Calculations on a Co2Si/Si(001) stack, with interfacial Au with r2SCAN with HSE06 band edges (remark: this method failed its lab check) yield an electron barrier height of 0.68 eV and a hole barrier height of 0.44 eV. Calculations on a Pt2Si/Si(110) stack, with interfacial Mg with r2SCAN with HSE06 band edges (remark: this method failed its lab check) yield an electron barrier height of 0.76 eV and a hole barrier height of 0.36 eV. With r2SCAN+rVV10 with HSE06 band edges, we obtain for a Ta(110) coating on polar orthorhombic hafnia-type ZrO2(110) an electron barrier height of 1.35 eV. Calculations on orthorhombic TiGe2(010) on orthorhombic Ba5Sb4(201) with r2SCAN+rVV10 with HSE06 band edges (remark: this method failed a lab check: a barrier's change between two metals on one substrate) yield an electron barrier height of 0.21 eV and a hole barrier height of 0.50 eV. With r2SCAN+rVV10 with HSE06 band edges, we obtain for hexagonal Be(0001) on cubic GaN(110) (remark: this method failed a lab check: a barrier's change between two metals on one substrate) an electron barrier height of 0.72 eV and a hole barrier height of 2.29 eV. With r2SCAN meta-GGA, we obtain for CoSi2(001)/Si(001) interface containing a half-occupied Co plane, with Pt substituted for Co (1.69·10¹⁴ at./cm²) (remark: an idealized interface; this method failed its lab check) an n-type Schottky barrier height of 0.48 eV and a p-type SBH of 0.30 eV. With r2SCAN+rVV10 with HSE06 band edges, we obtain for P6/mmm TaB2(10-11) on R3m GeTe(11-20) (remark: this method failed a lab check: a barrier's change between two metals on one substrate) an electron barrier height of 0.67 eV. With r2SCAN with hybrid band edges, we obtain for a film of amorphous Ta0.7Ca0.3O1.49N0.37 on GaN (remark: a learned potential made the glass; this method failed a lab check: barrier for electrons) a CBO (Ta0.7Ca0.3O1.49N0.37 relative to GaN) of 0.973 eV.